First-principles data

## Li$_{8}$As$_{2}$Se (space group Immm)
r2SCAN results
mean Bader charge on lithium atoms: 0.86 e
mean Bader charge on arsenic atoms: -2.53 e
mean Bader charge on selenium atoms: -1.84 e

## CsSnBrF$_{2}$ (space group Cm)
r2SCAN+rVV10 results
mean Bader charge on cesium atoms: 0.88 e
mean Bader charge on tin atoms: 1.46 e
mean Bader charge on bromine atoms: -0.72 e
mean Bader charge on fluorine atoms: -0.81 e

## Mg3Rh4In (space group R-3m)
r2SCAN results
mean Bader charge on magnesium atoms: 1.59 e
mean Bader charge on rhodium atoms: -1.32 e
mean Bader charge on indium atoms: 0.52 e

## Th$_{6}$RuTe$_{2}$ (space group P-62m)
r2SCAN+rVV10 results
mean Bader charge on thorium atoms: 0.78 e
mean Bader charge on ruthenium atoms: -1.84 e
mean Bader charge on tellurium atoms: -1.43 e

## Ba$_{6}$Y$_{2}$PtRu$_{3}$O$_{18}$ (space group P3m1)
r2SCAN results
mean Bader charge on barium atoms: 1.61 e
mean Bader charge on yttrium atoms: 2.19 e
mean Bader charge on platinum atoms: 1.57 e
mean Bader charge on ruthenium atoms: 1.98 e
mean Bader charge on oxygen atoms: -1.20 e

## BaLaMn2O5 (space group P4/mmm)
r2SCAN+U results
mean Bader charge on barium atoms: 1.57 e
mean Bader charge on lanthanum atoms: 2.11 e
mean Bader charge on manganese atoms: 1.57 e
mean Bader charge on oxygen atoms: -1.36 e

## Cr$_{3}$PtN (space group P-4m2)
r2SCAN results
mean Bader charge on chromium atoms: 1.10 e
mean Bader charge on platinum atoms: -1.60 e
mean Bader charge on nitrogen atoms: -1.70 e

## La$_{8}$CoGa$_{2}$ (space group C2/m)
r2SCAN results
mean Bader charge on lanthanum atoms: 0.66 e
mean Bader charge on cobalt atoms: -1.74 e
mean Bader charge on gallium atoms: -1.76 e

## MgIr$_{4}$Ga$_{3}$ (space group R-3m)
r2SCAN results
mean Bader charge on magnesium atoms: 1.64 e
mean Bader charge on iridium atoms: -1.04 e
mean Bader charge on gallium atoms: 0.85 e

## Au4In3Sn (space group Pmm2)
r2SCAN results
mean Bader charge on gold atoms: -0.76 e
mean Bader charge on indium atoms: 0.76 e
mean Bader charge on tin atoms: 0.73 e

## La2Se3 (space group R-3c)
r2SCAN+rVV10 results
mean Bader charge on lanthanum atoms: 1.89 e
mean Bader charge on selenium atoms: -1.26 e

## C$_{6}$H$_{11}$N$_{15}$O$_{6}$ (space group P-1)
r2SCAN+rVV10 results
mean Bader charge on carbon atoms: 1.20 e
mean Bader charge on hydrogen atoms: 0.46 e
mean Bader charge on oxygen atoms: -0.49 e
mean Bader charge on nitrogen atoms: -0.62 e

## RaCa(BO$_{3}$)F (space group Cm)
r2SCAN results
mean Bader charge on radium atoms: 1.69 e
mean Bader charge on calcium atoms: 1.61 e
mean Bader charge on boron atoms: 2.39 e
mean Bader charge on oxygen atoms: -1.61 e
mean Bader charge on fluorine atoms: -0.86 e

## YCoNiSi$_{2}$ (space group I-4m2)
r2SCAN results
mean Bader charge on yttrium atoms: 1.73 e
mean Bader charge on cobalt atoms: -0.53 e
mean Bader charge on nickel atoms: -0.64 e
mean Bader charge on silicon atoms: -0.28 e

## ZrNiIr (space group P6$_{3}$/mmc)
r2SCAN results
mean Bader charge on zirconium atoms: 1.73 e
mean Bader charge on nickel atoms: -0.50 e
mean Bader charge on iridium atoms: -1.23 e

## Y$_{3}$IrAg$_{2}$In$_{3}$ (space group P-62m)
r2SCAN results
mean Bader charge on yttrium atoms: 1.67 e
mean Bader charge on iridium atoms: -1.70 e
mean Bader charge on silver atoms: -1.42 e
mean Bader charge on indium atoms: -0.16 e

## Ca3Pd3Pt (space group Cmcm)
r2SCAN results
mean Bader charge on calcium atoms: 1.37 e
mean Bader charge on palladium atoms: -1.01 e
mean Bader charge on platinum atoms: -1.09 e

## rhombohedral CsZn₂(BO₃)F₂ (space group R32, No. 155)
r2SCAN results
mean Bader charge on cesium atoms: 0.93 e
mean Bader charge on zinc atoms: 1.38 e
mean Bader charge on boron atoms: 2.42 e
mean Bader charge on oxygen atoms: -1.50 e
mean Bader charge on fluorine atoms: -0.81 e

## Nb$_{4}$P$_{3}$ (space group Cmcm)
r2SCAN results
mean Bader charge on niobium atoms: 1.09 e
mean Bader charge on phosphorus atoms: -1.46 e

## TaAu (space group P4/nmm)
r2SCAN results
mean Bader charge on tantalum atoms: 0.57 e
mean Bader charge on gold atoms: -0.57 e

## Hf$_{3}$Ir$_{2}$CuAl$_{3}$ (space group P-62m)
r2SCAN results
mean Bader charge on hafnium atoms: 1.68 e
mean Bader charge on iridium atoms: -3.10 e
mean Bader charge on copper atoms: -2.66 e
mean Bader charge on aluminum atoms: 1.28 e

## Gd$_{2}$RhGa$_{4}$Ge$_{2}$ (space group I4/mmm)
r2SCAN results
mean Bader charge on gadolinium atoms: 1.43 e
mean Bader charge on rhodium atoms: -1.10 e
mean Bader charge on gallium atoms: 0.18 e
mean Bader charge on germanium atoms: -1.25 e

## BaI$_{2}$·2H$_{2}$O (space group C2/c)
r2SCAN results
mean Bader charge on barium atoms: 1.62 e
mean Bader charge on oxygen atoms: -1.26 e
mean Bader charge on hydrogen atoms: 0.60 e
mean Bader charge on iodine atoms: -0.74 e

## YRuZn2 (space group Pnma)
r2SCAN results
mean Bader charge on yttrium atoms: 1.63 e
mean Bader charge on ruthenium atoms: -1.22 e
mean Bader charge on zinc atoms: -0.20 e